Calculated properties

Q: What does r2SCAN+SOC give for Fe4CoGa (P4/mmm)?
A: The mL(Ga) with spins along the c direction is -0.003 Bohr magnetons and the mL(Ga) with spins along the a direction is -0.002 Bohr magnetons.